First-principles data

## silicon adatom on a (111)-oriented, Si/Zr-terminated surface of CrB-structure ZrSi, ideal surface with the energetically preferred termination
PBEsol + transition-state theory with r2SCAN vibrations results
remark: the same calculation in r2SCAN missed its lab check on pure metals' adatoms; the path runs obliquely to this direction
log10[Dd (cm²/s)] along [1-10] at T = 300 °C: -10.2
log10 of the surface mass-transport diffusivity δD (cm³/s) at 100 °C along [1-10], stoichiometric crystal: -26.6
log10 of the surface mass-transport diffusivity δD (cm³/s) at 300 °C along [1-10], stoichiometric crystal: -21.1
log10 of the surface mass-transport diffusivity δD (cm³/s) at 400 °C along [1-10], stoichiometric crystal: -19.6

## hafnium monosilicide (HfSi) in No. 62, Hf interstitial
r2SCAN + transition-state theory with r2SCAN vibrations results
remark: this method missed its lab check on diffusion in compounds; its lowest form is Hf on Si's site plus Si interstitial; a lower path may exist
log₁₀ of the defect's own diffusivity parallel to a (cm²/s, not multiplied by defect concentration) at 300 °C: -18.3

## Ni vacancy on Ni/Si-terminated fluorite NiSi2(331), ideal surface with the energetically preferred termination
r2SCAN + transition-state theory with r2SCAN vibrations results
remark: this method missed its lab check on pure metals' adatoms; its lowest form is Si vacancy plus Si on Ni's site; a lower path may exist; this ideal face wouldn't be stable in equilibrium
log10[Dd (cm²/s)] along [-110] at T = 300 °C: -15.2

## IrSi in Pnma, Si on Ir's site paired with one Ir vacancy
RPBE + transition-state theory with r2SCAN vibrations results
remark: the same calculation in r2SCAN missed its lab check on diffusion in compounds; the perfect crystal would probably distort at 0 K; a lower path may exist; the crystal distorts easily, so it may depend on the cell
lg D of the migrating defect in the [001] direction (c axis), D in cm² s⁻¹, 300 °C: -26.3

## the Al vacancy on Al/Rh-terminated CsCl-type RhAl(110), ideal cut
RPBE + transition-state theory with r2SCAN vibrations results
remark: the same calculation in r2SCAN missed its lab check on pure metals' adatoms; a lower path may exist
log10[Dd (cm²/s)] across [001] at T = 300 °C: -19.5
common logarithm of the surface mass-transport product δD (cm³/s) across [001] in stoichiometric material at 100 °C: -57.9
common logarithm of the surface mass-transport product δD (cm³/s) across [001] in stoichiometric material at 300 °C: -40.8
common logarithm of the surface mass-transport product δD (cm³/s) across [001] in stoichiometric material at 400 °C: -36.1

## Ni adatom on Al/Ni-terminated D513 Ni2Al3(01-11), ideal surface with the energetically preferred termination
PBEsol + transition-state theory with r2SCAN vibrations results
remark: the same calculation in r2SCAN missed its lab check on pure metals' adatoms; a lower form of the defect may exist; this ideal face wouldn't be stable in equilibrium
log10[Dd (cm²/s)] along [100] at T = 300 °C: -12.2
log10 of the surface mass-transport diffusivity δD (cm³/s) at 100 °C along [100], stoichiometric crystal: -43.6
log10 of the surface mass-transport diffusivity δD (cm³/s) at 300 °C along [100], stoichiometric crystal: -31.8
log10 of the surface mass-transport diffusivity δD (cm³/s) at 400 °C along [100], stoichiometric crystal: -28.5

## niobium disilicide (NbSi2) in No. 180, Si monovacancy
PBEsol + transition-state theory with r2SCAN vibrations results
remark: the same calculation in r2SCAN missed its lab check on diffusion in compounds
lg D of the migrating defect in the [001] direction (c axis), D in cm² s⁻¹, 300 °C: -9.4

## the Hf vacancy on Hf/Si-terminated CuAl2-type Hf2Si(101), ideal cut, lowest-energy termination
r2SCAN + transition-state theory with r2SCAN vibrations results
remark: this method missed its lab check on pure metals' adatoms; may include the magnetism of the slab's underside; uses lower magnetic states in which it wasn't relaxed; this ideal face wouldn't be stable in equilibrium; the path runs obliquely to this direction
log10[Dd (cm²/s)] along [-1-11] at T = 300 °C: -24.0
log10 of the surface mass-transport diffusivity δD (cm³/s) at 100 °C along [-1-11], stoichiometric crystal: -51.7
log10 of the surface mass-transport diffusivity δD (cm³/s) at 300 °C along [-1-11], stoichiometric crystal: -36.8
log10 of the surface mass-transport diffusivity δD (cm³/s) at 400 °C along [-1-11], stoichiometric crystal: -32.6

## Al3V in I4/mmm, interstitial Al, D022 structure
r2SCAN + transition-state theory with r2SCAN vibrations results
remark: this method missed its lab check on diffusion in compounds; a lower path may exist; uses lower magnetic states in which it wasn't relaxed
lg D of the migrating defect in the [001] direction (c axis), D in cm² s⁻¹, 300 °C: -11.7

## Ru2Al3 in I4/mmm, Ru on Al's site paired with one Al vacancy
RPBE + transition-state theory with r2SCAN vibrations results
remark: the same calculation in r2SCAN missed its lab check on diffusion in compounds; its lowest form is Ru vacancy plus 2 × Ru on Al's site; a lower path may exist; uses lower magnetic states in which it wasn't relaxed
lg D of the migrating defect in the [001] direction (c axis), D in cm² s⁻¹, 300 °C: -21.3

## lanthanum disilicide (LaSi2) in No. 141, La interstitial
PBEsol + transition-state theory with r2SCAN vibrations results
remark: the same calculation in r2SCAN missed its lab check on diffusion in compounds; its lowest form is La on Si's site plus Si interstitial; a lower path may exist
log10 of the defect diffusivity in the basal plane in cm²/s at 300 °C: -9.4

## the Al adatom on Al/Nb-terminated D022 Al3Nb(112), ideal cut
RPBE + transition-state theory with r2SCAN vibrations results
remark: the same calculation in r2SCAN missed its lab check on pure metals' adatoms; uses lower magnetic states in which it wasn't relaxed
log10[Dd (cm²/s)] across [11-1] at T = 300 °C: -5.0
common logarithm of the surface mass-transport product δD (cm³/s) across [11-1] in stoichiometric material at 100 °C: -23.7
common logarithm of the surface mass-transport product δD (cm³/s) across [11-1] in stoichiometric material at 300 °C: -18.8
common logarithm of the surface mass-transport product δD (cm³/s) across [11-1] in stoichiometric material at 400 °C: -17.5

## yttrium monosilicide (YSi) in No. 63, Y_Si-V_Si pair
PBEsol + transition-state theory with r2SCAN vibrations results
remark: the same calculation in r2SCAN missed its lab check on diffusion in compounds; a lower path may exist
base-10 logarithm of the b-axis defect diffusivity in cm²/s at 300 °C: -35.9

## YAl3 in No. 194, V_Al–V_Y complex
r2SCAN + transition-state theory with r2SCAN vibrations results
remark: this method missed its lab check on diffusion in compounds; a lower path may exist
log10 of the defect diffusivity in the basal plane in cm²/s at 300 °C: -22.7

## the Ti vacancy on Si/Ti-terminated FeB-type TiSi(010), ideal cut
PBEsol + transition-state theory with r2SCAN vibrations results
remark: the same calculation in r2SCAN missed its lab check on pure metals' adatoms; this ideal face wouldn't be stable in equilibrium
log10[Dd (cm²/s)] along [001] at T = 300 °C: -16.4
log10 of the surface mass-transport diffusivity δD (cm³/s) at 100 °C along [001], stoichiometric crystal: -39.8
log10 of the surface mass-transport diffusivity δD (cm³/s) at 300 °C along [001], stoichiometric crystal: -28.9
log10 of the surface mass-transport diffusivity δD (cm³/s) at 400 °C along [001], stoichiometric crystal: -25.9

## the Al vacancy on Al/Hf-terminated CrB-type HfAl(001), ideal cut
RPBE + transition-state theory with r2SCAN vibrations results
remark: the same calculation in r2SCAN missed its lab check on pure metals' adatoms; this ideal face wouldn't be stable in equilibrium
log10[Dd (cm²/s)] along [100] at T = 300 °C: -8.0
log10 of the surface mass-transport diffusivity δD (cm³/s) at 100 °C along [100], stoichiometric crystal: -30.3
log10 of the surface mass-transport diffusivity δD (cm³/s) at 300 °C along [100], stoichiometric crystal: -23.2
log10 of the surface mass-transport diffusivity δD (cm³/s) at 400 °C along [100], stoichiometric crystal: -21.3

## ditantalum silicide (Ta2Si) in No. 140, Si monovacancy
r2SCAN + transition-state theory with r2SCAN vibrations results
remark: this method missed its lab check on diffusion in compounds; a lower path may exist
log10 of the defect diffusivity in the basal plane in cm²/s at 300 °C: -61.2

## the Pd adatom on Pd-terminated Fe2P-type Pd2Si(10-11), ideal cut, lowest-energy termination
RPBE + transition-state theory with r2SCAN vibrations results
remark: the same calculation in r2SCAN missed its lab check on pure metals' adatoms; the vibrations may not be converged with the k-points; the crystal distorts easily, so it may depend on the cell; may be far off, as the crystal is nearly unstable; the path runs obliquely to this direction
log10[Dd (cm²/s)] across [010] at T = 300 °C: -10.2

## Al-site vacancy at the Al-terminated surface of the CsCl-type OsAl(111) slab, ideal surface with the energetically preferred termination
PBEsol + transition-state theory with r2SCAN vibrations results
remark: the same calculation in r2SCAN missed its lab check on pure metals' adatoms; its lowest form is Os vacancy plus Os on Al's site; this ideal face wouldn't be stable in equilibrium
log10 of the surface-defect hopping diffusivity in cm²/s at 300 °C: -18.6
common logarithm of the surface mass-transport product δD (cm³/s) in stoichiometric material at 100 °C: -41.0
common logarithm of the surface mass-transport product δD (cm³/s) in stoichiometric material at 300 °C: -30.9
common logarithm of the surface mass-transport product δD (cm³/s) in stoichiometric material at 400 °C: -28.1

## the Co adatom on Si-terminated fluorite CoSi2(111), ideal cut, lowest-energy termination
PBEsol + transition-state theory with r2SCAN vibrations results
remark: the same calculation in r2SCAN missed its lab check on pure metals' adatoms; the vibrations may not be converged with the k-points; a lower form of the defect may exist; the vibrations' electronic state is unsure; this ideal face wouldn't be stable in equilibrium
log10 of the surface-defect hopping diffusivity in cm²/s at 300 °C: -17.5
common logarithm of the surface mass-transport product δD (cm³/s) in stoichiometric material at 100 °C: -47.6
common logarithm of the surface mass-transport product δD (cm³/s) in stoichiometric material at 300 °C: -35.0
common logarithm of the surface mass-transport product δD (cm³/s) in stoichiometric material at 400 °C: -31.4

## surface Ca vacancy on Ca/Si-terminated CaSi(001) (CrB structure), unreconstructed
PBEsol + transition-state theory with r2SCAN vibrations results
remark: the same calculation in r2SCAN missed its lab check on pure metals' adatoms; its lowest form is Si vacancy plus Si on Ca's site; a lower path may exist; this ideal face wouldn't be stable in equilibrium
log10[Dd (cm²/s)] across [100] at T = 300 °C: -24.0

## RhSi in P213, Si vacancy
PBEsol + transition-state theory with r2SCAN vibrations results
remark: the same calculation in r2SCAN missed its lab check on diffusion in compounds
log₁₀ of the defect's own diffusivity (cm²/s, not multiplied by defect concentration) at 300 °C: -9.0

## Hf adatom on the Si-terminated C49 HfSi2(021) surface, unreconstructed
RPBE + transition-state theory with r2SCAN vibrations results
remark: the same calculation in r2SCAN missed its lab check on pure metals' adatoms; a lower path may exist; another, rearranged cut of this plane is lower; this ideal face wouldn't be stable in equilibrium
log10[Dd (cm²/s)] across [100] at T = 300 °C: -17.5
common logarithm of the surface mass-transport product δD (cm³/s) across [100] in stoichiometric material at 100 °C: -58.8
common logarithm of the surface mass-transport product δD (cm³/s) across [100] in stoichiometric material at 300 °C: -41.5
common logarithm of the surface mass-transport product δD (cm³/s) across [100] in stoichiometric material at 400 °C: -36.7

## Si monovacancy on C49 ZrSi2(130) with Si termination, ideal surface with the energetically preferred termination
r2SCAN + transition-state theory with r2SCAN vibrations results
remark: this method missed its lab check on pure metals' adatoms; a lower path may exist; this ideal face wouldn't be stable in equilibrium
log10[Dd (cm²/s)] across [001] at T = 300 °C: -18.8